DFT results

Compound & Space group & System & Theory & Remark & Result \\
\hline
PbZn3Te2Se2 & Cmm2 & - & HSE06 & - & calculated bandgap energy 1.4 eV \\
AlScIn$_{2}$N$_{4}$ & C2/m & - & PBEsol & - & orientationally averaged effective hole mass (harmonic average) 0.480 m_0; Voigt–Reuss–Hill shear modulus 118.4 GPa; VRH-averaged elastic modulus E 296.6 GPa; Voigt-Reuss-Hill Poisson ratio ν$_{VRH}$ 0.253; aggregate compressional wave velocity V$_{P}$ 7.341 km s⁻¹ \\
In$_{2}$GaBAs$_{4}$ & Pmm2 & - & PBEsol+D4 & - & bulk modulus B 72 GPa \\
Nb$_{4}$SiCN$_{2}$ & Pmm2 & - & r2SCAN & - & ΔH$_{f}$ -0.5 eV atom⁻¹ \\
Rh$_{4}$NiPtAl$_{6}$ & I4/mmm & - & r2SCAN & without LO-TO splitting & maximum zone-center phonon frequency (no LO-TO splitting) 377 cm-1 \\
boron monosulfide (BS) & P$\bar{3}$m1 & on the lattice of BSe & HSE06+D3 & - & average distance from each atom to its closest neighbor 1.861 Å; mean S-site bond distance (CN = 3) 2.027 Å \\
Ta$_{2}$CSi & Pmn2$_{1}$ & - & PBEsol & - & bulk modulus B 204 GPa \\
KRbNa$_{2}$Se$_{2}$ & P4mm & - & PET-OMat-S+D3(BJ) (machine-learned potential) & - & Voigt–Reuss–Hill shear modulus 12.24 GPa; VRH-averaged elastic modulus E 30.93 GPa; C11 41.18 GPa; C12 7.64 GPa; C13 15.64 GPa; C33 36.68 GPa \\
Ba$_{3}$Mg$_{3}$SbAs$_{2}$H$_{3}$ & R3 & - & PBEsol & without LO-TO splitting & maximum zone-center phonon frequency (no LO-TO splitting) 915 cm-1 \\
B$_{3}$AlP$_{2}$Sb$_{2}$ & P3m1 & - & MACE-MPA-0 (machine-learned potential) & doubtful: it relaxed to a cell whose proportions differ from the given one's by over 8% & bulk modulus B 100 GPa \\
NaRbO2 & Imm2 & - & DD-r2SCANH & - & calculated minimum direct band gap 5.663 eV \\
MgZnSSe & P6$_{3}$mc & at 2 GPa & LDA & - & volume 21 Å^3/atom \\
TaWTi2C4 & P3m1 & - & HSE06 & - & calculated bandgap energy 0.0 eV \\
Cd$_{3}$Hg$_{3}$Se$_{5}$Te & P3m1 & -0.5% biaxial strain in the (10-10) plane & LDA & - & volume 29 Å^3/atom \\
YScCu$_{2}$Te$_{4}$ & P2/m & - & optB88-vdW & - & volume 28 Å^3/atom \\
TaNbW$_{3}$ & I4mm & - & LDA & - & ΔH$_{f}$ -0.1 eV atom⁻¹ \\